Formula & Symmetry & System & Functional & Remark & Average electron effective mass [m_0] & experimental value \\
\hline
Ga2AlSbAs2 & I-4m2 & - & DFT-PBE & - & 0.04 & - \\
cadmium iodide CdI2 & - & isolated sheet & DFT-PBE & - & 0.49 & - \\
ScAl3O6 & P-3m1 & at 4 GPa & TPSS & - & 1.87 & - \\
lanthanum tantalum oxide LaTaO4 & P2/c & in the unit cell of YTaO4 & DFT-PBE & - & 1.55 & - \\
cesium rubidium zirconium chloride CsRbZrCl6 & F-43m & -1.6% uniaxial deformation along [110] & DFT-PBE & doubtful & 2.40 & - \\
B5P3N2 & R3m & - & GFN1-xTB (tight binding) & - & 0.56 & - \\
3R-WS2 & - & (0001) in-plane biaxial strain of -2.25% & GFN1-xTB (tight binding) & - & 0.67 & - \\
In8P7As & Cm & (010) in-plane biaxial strain of -1% & DFT-r2SCAN & - & 0.07 & - \\
HfSnTe2Se2 & C2 & +0.75% uniaxial strain along [100] & DFT-r2SCAN & - & 0.54 & - \\
GeSi3O8 & C2/m & (010) in-plane biaxial strain of -1% & DFT-PBE & - & 0.43 & - \\
PbMgSSe & R3m & - & DFT-PBEsol & - & 0.27 & - \\
zinc-blende InP & - & (001) in-plane biaxial strain of -1% & SCAN & - & 0.06 & unstrained InP (zincblende, F-43m): electron mass = 0.077 m_e (300 K) \\
HfSiC2 & P63mc & - & DFT-PBE & - & 0.52 & - \\
scandium indium nitride ScIn3N4 & Cm & (001) in-plane biaxial strain of +2.4% & DFT-PBE & - & 0.12 & - \\
Al3PAs2 & P3m1 & - & revPBE & - & 0.34 & - \\
Li2CaSiO4 & I-42m & - & SCAN & - & 0.50 & - \\